Simulation summary

Within r2SCAN, an H atom (neighbours Zn at 1.65 Å (which has 3 O), In at 1.95 Å (5 O); nearest O at 2.47 and 2.47 Å) at interstitial H (charge -1; as H on metal; nearest metals Zn at 1.7 Å, In at 2.0 Å, Ga at 2.4 Å, Zn at 3.0 Å and Ga at 3.1 Å) in a-InGaZnO<sub>4</sub> (cooling rate 3 K/ps) (remark: such values missed their lab check, which had only other elements; a learned potential made the glass; usually not the lowest form at this charge) is found to have a ²H quadrupolar coupling constant (C_Q) of 0.063 MHz and an electric field gradient asymmetry parameter of 0.34.